DFT results

We ran r²SCAN on an O atom (bonded to 1 In, 1 Ga and 1 Zn at 1.87 to 2.12 Å) in a-InGaZnO4 (low density, 5.24 g/cc) (quenched, defect-free, sample ID 1) (remark: such values missed their lab check; a learned potential made the glass) and found that its ¹⁷O quadrupolar coupling constant C_Q is 4.73 MHz and its quadrupole asymmetry parameter η is 0.15.